DFT results

| Compound | Space group | Functional | Result |
|---|---|---|---|
| cubic Fe7Ni8Ge8 | F-43m | DFT (r2SCAN) | calculated bandgap 0.00 eV |
| La2FeInO6 | P21/c | hybrid DFT (HSE06) | enthalpy of formation -2.64 eV atom⁻¹ |